Within r²SCAN, Sr3Sn2O7 (I4/mmm) is found to have a band gap pressure coefficient of 76.6 meV/GPa, a calculated bandgap volume deformation potential αV of -10.7 eV, a calculated direct band gap deformation potential ∂Eg,dir/∂ln V of -11.0 eV and a bulk modulus of elasticity of 140 GPa.
La2Pd4AlGe3 (P-4m2) was studied in r²SCAN, where its imaginary part of the interband dielectric function at 0.5 eV equals 85, its imaginary part of the interband dielectric function at 0.75 eV equals 42, its imaginary part of the interband dielectric function at 1 eV equals 24, its imaginary part of the interband dielectric function at 1.25 eV equals 18, its imaginary part of the interband dielectric function at 1.5 eV equals 16 and its imaginary part of the interband dielectric function at 2 eV equals 13.
Within HSE06, Rb3Al2P3 (P2_1/m) is found to have a calculated smallest direct gap of 2.38 eV and a calculated band-gap energy (incl. SOC) of 2.36 eV.
Within r²SCAN, Sr2Cu3Ga4Al (P-4m2) is found to have a bulk modulus B0 of 70 GPa.
Y3RuZn (Fmmm) was studied in r²SCAN (remark: metallic, and in good metals electrons carry most of the heat), where its bulk modulus divided by modulus of rigidity equals 3.79, its speed of sound (longitudinal) equals 3.74 km/s, its transverse sound velocity equals 1.65 km/s, its average sound velocity equals 1.87 km/s, its Debye temperature equals 193 K and its glass limit of κ_lat equals 0.47 W/(m·K).
Within r²SCAN, Ag2Nb4O11 (R-3c) (remark: elastically unstable) is found to have an elastic constant C11 of 193 GPa, an elastic constant C12 of 209 GPa, an elastic constant C13 of 105 GPa, an elastic constant C33 of 308 GPa, an elastic constant C44 of 73.4 GPa and an elastic constant C14 of -6.0 GPa.
Within r²SCAN, EuO(OH) (P21/m) is found to have a local magnetic moment on Eu of 5.96 μB.
Y3CSe2 (Immm) was studied in r²SCAN, where its Drude plasma energy ħΩ_p equals 3.75 eV, its r.m.s. Fermi speed equals 6.44 ×10⁵ m/s, its figure of merit ρ0λ equals 23.2 ×10⁻¹⁶ Ω m², its ħω_p,min equals 3.11 eV, its highest plasma frequency ωp in any direction equals 4.31 eV and its ρ0λ along the best axis equals 18.5 ×10⁻¹⁶ Ω m².
KBaAu3H6 (R3) was studied in r²SCAN, where its effective mass of electrons in the (001) plane equals 0.55 m₀ and its electron effective mass along c equals 1.0 m₀.
Within r²SCAN+rVV10, CaLa2AlN (P4/mmm) is found to have a ρλ product along the least favorable axis of 48.3 ×10⁻¹⁶ Ω m².
ordered Mg7Ga0.5Al0.5 (Amm2) was studied in r²SCAN, where its absolute value of the nuclear quadrupole coupling constant of aluminum equals 4.14 MHz and its frequency of the uppermost Al NQR line equals 1.23 MHz.
AsF5 (P63/mmc) was studied in r²SCAN+rVV10, where its calculated smallest direct gap equals 5.93 eV.
Within r²SCAN, Fe4Ni3Si (Immm) is found to have an elastic constant C11 of 268 GPa, an elastic constant C12 of 189 GPa, an elastic constant C13 of 130 GPa, an elastic constant C22 of 241 GPa, an elastic constant C23 of 154 GPa and an elastic constant C33 of 240 GPa.
TlPuBr4 (C2/m) was studied in r²SCAN+rVV10, where its depth of the other spin channel's band edge below the valence band maximum equals 1.01 eV and its energy separation between the spin-up and spin-down conduction band minima equals 1.67 eV.
AgFeBrCl3 (P1) was studied in HSE06, where its calculated band gap equals 2.8 eV.
SrLa(BO3)2 (C2/c) was studied in r²SCAN, where its EFG tensor eigenvalue Vzz for Sr equals -4.97 ×10²¹ V/m², its asymmetry parameter of the electric field gradient at Sr equals 0.74, its absolute value of the nuclear quadrupole coupling constant of strontium equals 36.7 MHz, its frequency of the uppermost Sr NQR line equals 5.83 MHz, its EFG tensor eigenvalue Vzz for La equals -9.83 ×10²¹ V/m² and its asymmetry parameter of the electric field gradient at La equals 0.49.
Within r²SCAN, Sc4Pt2CuAu (R-3m) is found to have a cell volume per atom of 18 Å³ per atom.
KSrBO3 (P6_3/mmc) was studied in r²SCAN, where its ⟨q_Bader⟩(K) equals 0.84 e, its ⟨q_Bader⟩(Sr) equals 1.63 e, its ⟨q_Bader⟩(B) equals 2.39 e and its ⟨q_Bader⟩(O) equals -1.62 e.
BiNiNbO5 (P-1) was studied in HSE06, where its maximum absolute local magnetic moment on Ni (atomic-sphere integration) equals 1.72 μB.
Within r²SCAN+rVV10, La5As4Se (C2/m) is found to have a bare Drude plasma energy of 3.06 eV, a lowest of the three principal unscreened plasma energies of 3.00 eV, a lowest plasmon frequency of 0.94 eV, an onset of interband transitions of 1.41 eV, an extent of the optically clear region above the plasmon energy of 0.47 eV and a solar absorptance of an opaque sample of 67 %.
LiSn2SbTe4 (P2/m) was studied in r²SCAN+rVV10, where its reflectance at 450 nm equals 57 %, its reflectance at 550 nm equals 64 %, its reflectance at 633 nm equals 66 % and its reflectance at 650 nm equals 66 %.
BaAgP (P6_3/mmc) was studied in r²SCAN+rVV10, where its electron effective mass m* equals 0.52 m₀.
Within r²SCAN+rVV10, Na2TlCeSe4 (P2/m) is found to have a Drude plasma energy ħΩ_p of 1.56 eV, a r.m.s. Fermi speed of 1.55 ×10⁵ m/s, a figure of merit ρ0λ of 66.8 ×10⁻¹⁶ Ω m², a ħω_p,min of 0.90 eV, a highest plasma frequency ωp in any direction of 1.95 eV and a ρ0λ along the best axis of 47.4 ×10⁻¹⁶ Ω m².
Within r²SCAN, ZrNi6Sn (P4/mmm) is found to have a formation enthalpy of -0.3 eV atom⁻¹.
BaC2O4·2H2O (P2_1/c) was studied in r²SCAN+rVV10, where its electron effective mass mn* (density of states) equals 6.4 m₀, its Nc at 300 K equals 4e+20 cm⁻³, its energy separation between the two lowest conduction bands equals 0.00 eV, its hole eff. mass equals 10 m₀, its density of states effective mass of holes equals 11 m₀ and its NV (300 K) equals 9.2e+20 cm⁻³.
Within r²SCAN shifted to the HSE06 gap, Li3SbO3 (I-43m) is found to have a photon energy hν at the 10 per micron onset of direct absorption of 4.13 eV, a direct-transition absorption coefficient α(589 nm) of 0.00 per μm and a maximum theoretical PV efficiency for a 0.5-micrometer-thick absorber (direct absorption only) of 0.0 %.
Rb2SnBr2Cl2 (I4/mmm) was studied in r²SCAN+rVV10, where its EFG tensor eigenvalue Vzz for Rb equals -1.36 ×10²¹ V/m², its asymmetry parameter of the electric field gradient at Rb equals 0.00, its absolute value of the nuclear quadrupole coupling constant of rubidium equals 4.40 MHz, its frequency of the uppermost Rb NQR line equals 2.20 MHz, its EFG tensor eigenvalue Vzz for Sn equals -1.45 ×10²¹ V/m² and its asymmetry parameter of the electric field gradient at Sn equals 0.00.
Ba2AuIn3Al4 (P-4m2) was studied in r²SCAN, where its total DOS at the Fermi energy calculated with SOC equals 0.33 per eV per atom.
Within r²SCAN, GdCoSi2 (Cmcm) is found to have a Fermi-level DOS projected onto Gd 5d orbitals (per eV per Gd atom) of 0.45, a Fermi-level DOS projected onto Gd 4f orbitals (per eV per Gd atom) of 0.030, a Fermi-level DOS projected onto Co 3d orbitals (per eV per Co atom) of 0.64 and a Fermi-level DOS projected onto Si 3p orbitals (per eV per Si atom) of 0.19.
C18H28CoN14O2S2 (P-1) was studied in r²SCAN+rVV10, where its Co 3d electron count per atom (filled states) equals 7.2, its occupied Co 3d band center relative to the valence band maximum equals -1.91 eV, its C 2p electron count per atom (filled states) equals 2.6, its occupied C 2p band center relative to the valence band maximum equals -6.19 eV, its O 2p electron count per atom (filled states) equals 5.0 and its occupied O 2p band center relative to the valence band maximum equals -4.74 eV.
Within r²SCAN, strontium titanate (SrTiO3) (P2_1/m) is found to have an elastic constant C46 of 0.6 GPa.
V4CrPt5 (P4/mmm) was studied in r²SCAN, where its cell volume per atom equals 14 Å³ per atom.